Simulation summary

Compound; Space group; System; measured; Theory; Remark; Magnetic moment per atom [μB/atom]
FeMn₂Pb₂O₈; P2₁/m, no. 11; -; -; PBE+U; -; 0.00
Fe₃Rh; Fm-3m, no. 225; -; Fe0.75Rh0.25 (alloy): saturation moment per atom 2.39 μB (0 K); r2SCAN+rVV10; -; 2.38
ZnMnF4; P4/mmm; -; -; GGA-PBE; -; 0.83
CoPd3Ni2; Amm2; +1% biaxial strain in the (001) plane; -; GGA-PBE; -; 0.75
Pd₃Fe; C2/m, no. 12; on the lattice of Ni3Fe; unstrained Pd3Fe (Cu3Au type, Pm-3m): saturation moment per atom 1.06 μB (300 K); WC; -; 0.77
WCo₂; P-3m1, no. 164; on the lattice of WMo2; -; LDA; -; 0.56
bismuth ferrite; R3c, no. 161; +1% biaxial strain in the (0001) plane; BiFeO3 (perovskite): saturation moment per atom 0.01 μB (in a saturating field, 5 K, weak ferromagnetism of canted antiferromagnet, epitaxial film, SQUID magnetometry); revTPSS; not the ground state; 0.67
Mg₂Co₂ZnO₅; P1, no. 1; -; -; PBE+U; -; 0.00